Relaxed structures from a DFT study of one O atom on free-standing monolayer 1H-MoS2 with two S vacancies, one in each face and as close as they can be

They can include metastable forms, forms that only their symmetry keeps from distorting, and reference structures, such as a clean host or a free molecule. Many lattices were held, and may come from another functional. Learned potentials proposed many of the starting structures, and made any amorphous part.

A sheet (27 Mo, 1 O and 52 S atoms), relaxed in r2SCAN+rVV10:
80
Lattice="14.2902 8.2505 0 -14.2902 8.2505 0 0 0 17" pbc="T T F"
S 1.535 2.644 6.73
S -4.725 2.732 6.744
S -3.157 5.424 6.727
S -6.356 5.48 6.704
S -0.01 5.467 6.698
S 3.165 5.464 6.676
S 6.349 5.492 6.67
S -7.984 8.238 6.681
S -4.771 8.223 6.683
S -1.594 8.222 6.686
S 1.586 8.246 6.667
S -11.26 8.269 6.694
S 4.765 8.251 6.675
S 7.977 8.258 6.701
S -9.549 10.98 6.676
S -6.362 10.979 6.665
S -3.163 11.001 6.665
S -0.002 11.006 6.665
S 3.154 11.029 6.674
S 6.354 11.002 6.698
S -4.759 13.743 6.668
S -1.53 13.832 6.675
S 1.501 13.849 6.677
S 4.721 13.767 6.69
S 11.258 8.261 6.78
S -1.516 2.544 6.895
Mo 3.167 3.627 8.247
Mo -7.967 6.413 8.245
Mo 1.592 6.412 8.233
Mo 4.755 6.404 8.227
Mo 7.941 6.403 8.232
Mo -6.374 9.15 8.23
Mo -9.581 9.162 8.239
Mo -3.179 9.165 8.231
Mo -0.003 9.168 8.226
Mo 3.167 9.18 8.225
Mo 6.353 9.158 8.244
Mo -7.949 11.901 8.225
Mo -4.767 11.901 8.219
Mo -1.571 11.934 8.221
Mo 4.741 11.927 8.24
Mo 1.552 11.953 8.228
Mo -3.167 14.636 8.243
Mo 3.105 14.696 8.242
Mo -0.018 14.84 8.241
Mo -3.167 3.623 8.346
Mo 0.037 3.665 8.309
Mo -4.763 6.398 8.256
Mo -1.582 6.396 8.26
Mo -12.858 9.067 8.279
Mo 9.553 9.156 8.295
Mo 7.941 11.901 8.272
Mo 12.921 8.948 8.42
S 1.575 2.655 9.823
S -6.371 5.501 9.811
S -3.182 5.512 9.843
S 0.039 5.538 9.828
S 3.175 5.481 9.791
S 6.344 5.486 9.783
S 11.126 8.141 9.821
S -7.978 8.248 9.794
S 4.749 8.244 9.786
S 7.931 8.223 9.812
S -11.233 8.258 9.811
S -4.774 8.252 9.792
S -1.59 8.256 9.793
S 1.59 8.259 9.784
S -9.529 10.986 9.796
S -6.357 10.985 9.781
S -3.166 11.01 9.779
S -0.008 11.007 9.783
S 3.143 11.021 9.787
S 6.326 10.993 9.805
S -4.774 13.714 9.788
S -1.533 13.809 9.786
S 1.498 13.839 9.798
S 4.718 13.764 9.794
S 9.513 10.971 9.862
S -1.501 3.053 10.12
O -1.221 1.503 10.335

A sheet (27 Mo, 1 O and 52 S atoms), relaxed in r2SCAN+rVV10:
80
Lattice="14.2902 8.2505 0 -14.2902 8.2505 0 0 0 17" pbc="T T F"
S -1.525 2.63 6.283
S 1.578 2.613 6.263
S -6.342 5.493 6.278
S -3.151 5.49 6.256
S 0.025 5.47 6.267
S 3.187 5.457 6.287
S 6.378 5.493 6.289
S -7.952 8.248 6.282
S -1.567 8.239 6.28
S 1.61 8.234 6.284
S 4.784 8.237 6.29
S 7.992 8.244 6.285
S 11.252 8.248 6.269
S -11.213 8.253 6.279
S -4.749 8.251 6.281
S -9.516 10.984 6.284
S -6.327 10.999 6.288
S -3.138 11.016 6.283
S 0.018 11.002 6.281
S 3.174 11.01 6.284
S 6.359 10.99 6.283
S 9.536 10.973 6.26
S -4.713 13.758 6.289
S -1.494 13.831 6.279
S 1.535 13.832 6.276
S 4.751 13.756 6.284
Mo -3.172 3.639 7.804
Mo 0.043 3.605 7.811
Mo 3.172 3.607 7.839
Mo -11.151 6.436 7.835
Mo -7.94 6.413 7.836
Mo -4.74 6.405 7.828
Mo -1.567 6.387 7.827
Mo 1.601 6.388 7.838
Mo 4.777 6.395 7.843
Mo 7.979 6.414 7.843
Mo 12.899 9.024 7.811
Mo -12.847 9.056 7.826
Mo -9.555 9.16 7.838
Mo -6.346 9.159 7.84
Mo -3.152 9.169 7.837
Mo 0.02 9.159 7.839
Mo 3.19 9.165 7.842
Mo 6.385 9.156 7.841
Mo 9.603 9.161 7.834
Mo -7.923 11.907 7.844
Mo -4.728 11.921 7.843
Mo -1.543 11.943 7.838
Mo 1.58 11.944 7.837
Mo 4.766 11.918 7.839
Mo 7.958 11.901 7.832
Mo -3.1 14.69 7.837
Mo 0.018 14.837 7.827
S -1.561 2.639 9.276
S 1.546 2.621 9.389
S -4.729 2.734 9.387
S 0.014 5.444 9.384
S -9.541 5.509 9.39
S -6.336 5.493 9.386
S -3.153 5.463 9.38
S 3.18 5.456 9.395
S 6.378 5.494 9.4
S -7.952 8.244 9.395
S -4.746 8.241 9.389
S -1.569 8.228 9.389
S 1.606 8.232 9.396
S 4.785 8.239 9.396
S -11.224 8.258 9.389
S 8 8.25 9.395
S 11.285 8.264 9.394
S -9.522 10.982 9.398
S -6.326 10.995 9.398
S -3.134 11.012 9.397
S 0.019 11.002 9.396
S 3.173 11.014 9.396
S 6.366 10.995 9.394
S -4.708 13.762 9.395
S -1.491 13.838 9.39
S 1.527 13.838 9.387
O -1.575 2.656 10.744

A sheet (27 Mo, 1 O and 52 S atoms), relaxed in r2SCAN+rVV10:
80
Lattice="14.2902 8.2505 0 -14.2902 8.2505 0 0 0 17" pbc="T T F"
S -4.754 2.744 6.935
S -1.545 2.662 6.945
S 1.542 2.662 6.944
S 4.751 2.744 6.935
S -9.557 5.517 6.945
S -6.358 5.502 6.939
S -3.167 5.476 6.939
S -0.001 5.467 6.945
S 3.164 5.476 6.939
S 6.355 5.502 6.939
S 9.555 5.517 6.945
S -1.588 8.245 6.939
S 1.586 8.245 6.939
S -11.214 8.256 6.944
S -7.966 8.254 6.939
S -4.765 8.25 6.94
S 4.762 8.25 6.94
S 7.964 8.254 6.939
S 11.211 8.256 6.945
S -6.348 11.004 6.939
S -3.161 11.021 6.939
S -0.001 11.013 6.935
S 3.158 11.021 6.939
S 6.345 11.004 6.939
S -1.535 13.833 6.945
S 1.532 13.832 6.944
Mo -1.468 0.848 8.5
Mo 1.466 0.847 8.499
Mo -3.157 3.631 8.495
Mo -0.001 3.616 8.505
Mo 3.154 3.63 8.494
Mo -6.349 3.665 8.495
Mo 6.346 3.665 8.495
Mo -11.16 6.442 8.505
Mo -7.955 6.422 8.496
Mo -4.76 6.408 8.494
Mo -1.586 6.401 8.496
Mo 1.584 6.401 8.496
Mo 4.757 6.408 8.494
Mo 7.953 6.422 8.497
Mo 11.157 6.442 8.506
Mo -9.569 9.168 8.494
Mo -6.363 9.168 8.494
Mo -3.171 9.175 8.494
Mo -0.001 9.171 8.495
Mo 3.169 9.175 8.494
Mo 6.36 9.167 8.495
Mo 9.567 9.168 8.495
Mo -4.753 11.927 8.496
Mo 4.75 11.928 8.496
Mo -1.568 11.952 8.495
Mo 1.565 11.953 8.494
Mo -0.001 14.806 8.499
O 0 0 9.649
S -4.765 8.25 10.048
S 4.762 8.25 10.048
S -4.752 2.743 10.051
S -1.564 2.668 10.065
S 1.562 2.668 10.064
S 4.75 2.743 10.05
S -9.55 5.513 10.053
S -6.356 5.502 10.052
S -3.17 5.475 10.051
S -0.001 5.474 10.053
S 3.167 5.474 10.05
S 6.353 5.501 10.051
S 9.548 5.513 10.054
S -1.588 8.246 10.051
S 1.586 8.246 10.051
S -11.199 8.27 10.064
S -7.966 8.257 10.05
S 7.963 8.257 10.051
S 11.197 8.27 10.065
S -6.35 11.003 10.051
S -3.158 11.019 10.051
S -0.001 11.014 10.051
S 3.156 11.019 10.051
S 6.347 11.003 10.052
S -1.53 13.813 10.065
S 1.528 13.813 10.064
